Simulation summary

We ran r2SCAN on the 237Np Mössbauer spectrum of Ba2PtNpO6 [C2/m] and found that its isomer shift against NpAl2 (Np) is -57 mm/s.

We ran r2SCAN on TmLiKF5 [P21/c] and found that its bulk over shear modulus is 1.98, its longitudinal sound speed is 4.55 km/s, its transverse sound speed is 2.50 km/s, its mean sound speed is 2.78 km/s, its Debye temperature is 352 K and its minimum lattice thermal conductivity is 0.96 W/(m K).

We ran r2SCAN+rVV10 shifted to the HSE06 gap on Bi3CeTl4S8 [R-3m] and found that its refractive index at 589 nm (across c) is 3.42 and its refractive index at 589 nm (along c) is 3.53.

When TiTlLiO3 [Cmcm] is calculated with r2SCAN, the computed band gap is 2.79 eV.

When C22H32N4O4 [P-1] is calculated with r2SCAN+rVV10, the mean electron effective mass is 2.70 m_e.

When BiCoY3 [P21/m] is calculated with r2SCAN+rVV10, the resistivity times mean free path along worst axis is 64.0 ×10⁻¹⁶ Ω m² and the spin polarisation of current is 58 %.

We ran r2SCAN+rVV10 on BiAgSr2 [Fm-3m] and found that its bulk over shear modulus is 1.54, its longitudinal sound speed is 3.22 km/s, its transverse sound speed is 1.90 km/s, its mean sound speed is 2.11 km/s, its Debye temperature is 198 K and its minimum lattice thermal conductivity is 0.39 W/(m K).

When inverse Heusler RuFe2Si is calculated with HSE06, the computed band gap is 0.00 eV.

When gadolinium zirconate (Gd2Zr2O7) [P21/c] is calculated with r2SCAN, the volume is 13.8 Å³/atom.

We ran r2SCAN on AlGa2Pt4Y [R-3m] and found that its nearest neighbours (Pt–Al) is 2.48 Å, its nearest neighbours (Pt–Ga) is 2.49 Å and its nearest neighbours (Y–Pt) is 3.06 Å.

When LiInSnO4 [Imma] is calculated with r2SCAN, the mean electron effective mass is 0.35 m_e.

We ran r2SCAN on ScZrNi2 [Amm2] and found that its resistivity times mean free path along worst axis is 17.5 ×10⁻¹⁶ Ω m².